DFT results

We ran r2SCAN+rVV10 on hexagonal Tb(0001)/L12 TmIn₃(111) and found that its work of separation is 2.22 J/m^2, its closest atomic contact across the interface is 3.19 Å and its work function difference (Tb minus TmIn₃) is -0.837 eV.
We ran r2SCAN+rVV10 with HSE06 band edges on a t-HfO₂(101)/trigonal Ge₂As₂Te₅(0001) heterostructure and found that its VBO (HfO₂ relative to Ge₂As₂Te₅) is -2.94 eV and its CBO (HfO₂ relative to Ge₂As₂Te₅) is 2.91 eV.
We ran r2SCAN+rVV10 on monoclinic LaNbO₄(010)/cubic SiGe(110) and found that its work of separation is 0.805 J/m^2, its closest atomic contact across the interface is 1.74 Å and its interfacial dipole energy is -1.65 eV.
We ran GGA-PBEsol on ScTi3V4W4B8C4 (Amm2) and found that its density ρ is 8.73 g/cm³, its decomposition energy (negative if stable) is 27 meV atom⁻¹ and its DOS at EF is 0.47 per eV per atom.
We ran r2SCAN+rVV10 with HSE06 band edges on a cubic SrF₂(110)/rhombohedral LaSb₅O₁₂(101̄4) heterostructure and found that its VBO (SrF₂ relative to LaSb₅O₁₂) is -2.09 eV and its CBO (SrF₂ relative to LaSb₅O₁₂) is 2.28 eV.
We ran r2SCAN+rVV10 on Pnma CaMnO3(010) on Pm-3m SrMnO3(100) and found that its work of separation is 2.92 J/m^2, its closest atomic contact across the interface is 1.87 Å and its interfacial dipole energy is 0.152 eV.
We ran r²SCAN on PdMgP (F4̄3m) and found that its cell volume per atom is 16.9 Å^3/atom.
When cubic CaSe(100)/cubic CdTe(100) is calculated with r2SCAN+rVV10, the work of separation is 0.393 J/m^2, the closest atomic contact across the interface is 2.74 Å and the interfacial dipole energy is -0.950 eV.
When the NbS₂/1L-BiOI junction is calculated with r2SCAN+rVV10 with HSE06 band edges (remark: this method failed a lab check: a barrier's change between two contacts, against spectra), the φBn is 1.33 eV and the φBp is 0.728 eV.
We ran r2SCAN+rVV10 with HSE06 band edges on a cubic SrS(100)/kesterite-type Cu₂ZnGeTe₄(001) heterostructure and found that its VBO (SrS relative to Cu₂ZnGeTe₄) is -1.25 eV and its CBO (SrS relative to Cu₂ZnGeTe₄) is 1.77 eV.
We ran r2SCAN+rVV10 on cubic TiC(100)/monoclinic Y₂MoO₆(110) (remark: this method failed a lab check: work of separation) and found that its work of separation is 0.771 J/m^2.
We ran r2SCAN+rVV10 on 3C-Ag(100)/hexagonal AlN(101̄0) and found that its closest atomic contact across the interface is 2.26 Å and its interfacial dipole energy is -0.0707 eV.
We ran r²SCAN on Ta₃CN₂ (P6̄2m) and found that its cell volume per atom is 11.0 Å^3/atom.
When AuLa in contact with amorphous ZrO₂ is calculated with r²SCAN (remark: a learned potential made the glass; this method failed a lab check: effective work function on HfO₂), the Φm,eff is 3.63 eV.
We ran r2SCAN with HSE06 band edges on MgPt in contact with amorphous Al₂O₃ (remark: a learned potential made the glass; doubtful) and found that its φBp is 4.58 eV.
When the (001) surface of Ir2GaAl (P4/mmm) is calculated with GGA-PBEsol, the work function φ is 4.41 eV.
When hexagonal Ti₂InN(0001)/rhombohedral KLaTe₂(0001) is calculated with r2SCAN+rVV10, the closest atomic contact across the interface is 3.45 Å and the interfacial dipole energy is 2.24 eV.
We ran r2SCAN+rVV10 on hexagonal BeO(101̄0)/tetragonal Ba₃TiS₅(001) and found that its work of separation is 0.652 J/m^2, its closest atomic contact across the interface is 2.08 Å and its interfacial dipole energy is 0.674 eV.
We ran r²SCAN on Hf₂BSb (P6₃/mmc) (remark: the crystal is unstable) and found that its exothermicity of the reaction with Mg(s) is 0.55 eV per Mg atom.
We ran HSE06 + spin-orbit coupling on the junction between Mg₀.₀₆₂₅Zn₀.₉₃₇₅Se and In₀.₄₃₇₅Al₀.₃₇₅Ga₀.₁₈₇₅P, (110) orientation, at the in-plane lattice constant of GaAs and found that its VBO (Mg0.0625Zn0.9375Se relative to In0.4375Al0.375Ga0.1875P) is -0.344 eV, its calculated band gap of Mg0.0625Zn0.9375Se is 2.37 eV and its calculated band gap of In₀.₄₃₇₅Al₀.₃₇₅Ga₀.₁₈₇₅P is 2.18 eV.
When Ti/ZnS(110) is calculated with r2SCAN with HSE06 band edges (remark: this method failed a lab check: a barrier's change between two contacts on one III–V crystal; this method failed a lab check: a barrier's change between two nitrides or other such compounds on Si or Ge), the φBn is 0.605 eV and the φBp is 2.75 eV. In experiments on Ti on ZnS, the Schottky barrier for electrons is 1.1 eV (300 K, vacuum cleaved, photoresponse).
When amorphous Ta0.7Si0.3O2.35 on GaN is calculated with r2SCAN with hybrid band edges (remark: a learned potential made the glass; this method failed a lab check: barrier for electrons), the conduction band offset (CBO, Ta₀.₇Si₀.₃O₂.₃₅ minus GaN) is 1.46 eV.
When BeTi₂ (I4/mcm) is calculated with r²SCAN, the ΔEf is -0.08 eV/atom.
When rhombohedral Al₂O₃(011̄2)/tetragonal SrWO₄(101) is calculated with r2SCAN+rVV10, the work of separation is 1.05 J/m^2, the closest atomic contact across the interface is 1.90 Å and the interfacial dipole energy is 2.67 eV.
When Pm-3m Ba3SnO(100) on Fm-3m CaO(100) is calculated with r2SCAN+rVV10 (remark: this method failed a lab check: work of separation), the work of separation is 0.483 J/m^2.
We ran r2SCAN+rVV10 on bcc Cr(100)/TaN(101̄0) [P6̄m2] and found that its work of separation is 4.26 J/m^2, its closest atomic contact across the interface is 1.94 Å and its work function difference (Cr minus TaN) is -1.66 eV.
When Ti(0001) on Li2O(111) (antifluorite structure) is calculated with r2SCAN+rVV10, the vertical distance across the interface is 2.51 Å.
When NiAl on CdSe(10-10) is calculated with r2SCAN with HSE06 band edges (remark: this method failed a lab check: a barrier's change between two contacts on one III–V crystal; this method failed a lab check: a barrier's change between two nitrides or other such compounds on Si or Ge), the φBn is -0.121 eV and the φBp is 1.54 eV.
When orthorhombic Cu₃Ge(100)/trirutile MgSb₂O₆(101) is calculated with r2SCAN+rVV10, the closest atomic contact across the interface is 1.95 Å and the interfacial dipole energy is -0.425 eV.
We ran r2SCAN with HSE06 band edges on Zr₅Si₃/CdS(0001) (remark: this method failed a lab check: a barrier's change between two contacts on one III–V crystal; this method failed a lab check: a barrier's change between two nitrides or other such compounds on Si or Ge) and found that its φBn is -0.592 eV and its φBp is 2.76 eV.
When Ge/GaAs0.4375Sb0.5625 on GaAs0.75Sb0.25(110) is calculated with HSE06 + spin-orbit coupling, the VBO (Ge relative to GaAs₀.₄₃₇₅Sb₀.₅₆₂₅) is 0.0642 eV, the calculated band gap of Ge is 0.312 eV and the calculated band gap of GaAs₀.₄₃₇₅Sb₀.₅₆₂₅ is 0.759 eV.
We ran r2SCAN+rVV10 on orthorhombic CaZrO₃(010)/orthorhombic FeP₂(101) and found that its work of separation is 1.71 J/m^2, its closest atomic contact across the interface is 1.70 Å and its interfacial dipole energy is -1.33 eV.